Calculated properties

With rev-vdW-DF2//r2SCAN+rVV10, we obtain for the reaction HfCp(NMe2)3 → Hf(C5H5)(NMe2)2* + NMe2* (HfCp(NMe2)3 = (cyclopentadienyl)tris(dimethylamido)hafnium) at a full inhibitor layer of butylphosphonic acid (bound by BuPO3H2 → PC4H10O3* + ½ H2; 5.4 per nm²), less one molecule per cell, on bare W(110) slab (1.48 nm² of surface per supercell) (remark: not checked against measurements; a surface atom is drawn up, over an unknown barrier; from a constrained structure, not a true saddle; the inhibitors move aside, over an unknown barrier; the reference layer relaxed to a lower form) an apparent activation energy relative to the separated reactants of 9.19 eV, a barrier height measured from the adsorbed state of 9.69 eV and an inhibitor-induced shift in transition-state energy (inhibited minus uninhibited surface, each at its best site) of 11.57 eV. Calculations on the reaction Mo(NtBu)2(NMe2)* + H2 → MoH(NtBu)2* + HNMe2 on AlN(0001), with NH2 on three in four of the top Al atoms and NH3 on the rest, carrying the product of N-H* + Mo(NtBu)2(NMe2)2 → N-Mo(NtBu)2(NMe2)* + HNMe2 (1.00 nm² of surface per supercell) with rev-vdW-DF2//r2SCAN+rVV10 (remark: not checked against measurements; the polar slab has an unscreened field; the precursor's own reaction is doubtful; the reference surface relaxed to a lower form) yield an apparent activation energy relative to the separated reactants of 1.63 eV, an E(adsorbed products) − E(separated reactants) of 0.35 eV, an overall reaction energy, separated reactants to separated products of 0.75 eV and an E_des of the gaseous product of 0.40 eV. With rev-vdW-DF2//r2SCAN+rVV10, we obtain for the reaction Mo(CO)6 → Mo(CO)5* + CO at a full inhibitor layer of butyl(dimethylamino)dimethylsilane (bound by SiMe2(nBu)(NMe2) + H* → SiC6H15* + C2H7N; 2.1 per nm²), less one molecule per cell, on amorphous SiO2 with 4.1 OH per nm² (1.45 nm² cell) (remark: not checked against measurements; one patch of a glass that a learned potential made; the slab has a lower form) an apparent activation energy relative to the separated reactants of 0.93 eV, a barrier height measured from the adsorbed state of 1.40 eV, an inhibitor-induced shift in transition-state energy (inhibited minus uninhibited surface, each at its best site) of 0.41 eV, an E(adsorbed products) − E(separated reactants) of 0.57 eV and an overall reaction energy, separated reactants to separated products of 0.77 eV. With optB88-vdW//r2SCAN+rVV10, we obtain for the reaction [C4H7O]* + Hf(NMe2)4 → NMe2* + [C4H7O]Hf(NMe2)3* (Hf(NMe2)4 = tetrakis(dimethylamido)hafnium) at a full inhibitor layer of butanal (bound by butanal → C4H7O* + ½ H2; 3.8 per nm²) on bare Ru(0001) slab (1.57 nm² of surface per supercell) (remark: not checked against measurements; from a constrained structure, not a true saddle) an apparent activation energy relative to the separated reactants of 0.57 eV and a barrier height measured from the adsorbed state of 1.51 eV. With optB88-vdW//r2SCAN+rVV10, we obtain for the reaction [C2H5O]* + Mo(CO)6 → [C2H5O]Mo(CO)5* + CO at a full inhibitor layer of ethanol (bound by EtOH → C2H5O* + ½ H2; 5.9 per nm²) on bare Mo(110) slab (1.54 nm² of surface per supercell) (remark: not checked against measurements; the top may be a constrained point on the way into the layer) an apparent activation energy relative to the separated reactants of 1.63 eV. With r2SCAN+rVV10, we obtain for the reaction HfCl4 → HfCl3* + Cl* at a full inhibitor layer of acetic acid (bound by AcOH + OH* → C2H3O2* + H2O; 6.7 per nm²) on amorphous HfO2 with 6.7 OH/nm² (1.19 nm² of surface per supercell) (remark: not checked against measurements; from a constrained structure, not a true saddle; one patch of a glass that a learned potential made; other bonds change too) an apparent activation energy relative to the separated reactants of 2.59 eV, a barrier height measured from the adsorbed state of 4.16 eV and an inhibitor-induced shift in transition-state energy (inhibited minus uninhibited surface, each at its best site) of 4.87 eV. With HSE06-D3(BJ)//r2SCAN+rVV10, we obtain for the reaction Ge2H6(g) → Ge2H5* + H* (dissociative adsorption) at two neighbouring rebonded atoms at a step's foot (bare Si and bare Si) on clean Si(001)-2×1 with rebonded SB steps (4.73 nm² cell) (remark: r2SCAN+rVV10 missed its lab check on barriers; the steps were kept buckled, though a level form with spins is lower in some methods) a TS energy vs. separated reactants of -0.77 eV. Calculations on the reaction [C6H5N]H* + Ru(EtCp)2 → [C6H5N]Ru(EtCp)* + EtCpH (Ru(EtCp)2 = bis(ethylcyclopentadienyl)ruthenium) at a full inhibitor layer of aniline (bound by aniline + OH* → C6H6N* + H2O; 4.5 per nm²), less one molecule per cell, on amorphous Al2O3 with 7.2 OH/nm² (1.11 nm² of surface per supercell) with r2SCAN+rVV10 (remark: not checked against measurements; a higher saddle may lie on the way; one patch of a glass that a learned potential made; the slab has a lower form) yield an apparent activation energy relative to the separated reactants of 3.20 eV.